Simulation summary

[DD-PBE0 on HSE06 geometries] alpha-quartz O2Si, O_i-O_i, -1 charge state, S = 1/2, symmetry close to C1: net spin on all the O atoms = 1.00 electrons, net spin on all the Si atoms = 0.00 electrons
[hybrid DFT (HSE06)] wurtzite OZn, V_Zn defect, charge q = 0, electron spin 1, symmetry ≈ Cs: net spin on all the O atoms = 1.97 electrons, net spin on all the Zn atoms = 0.03 electrons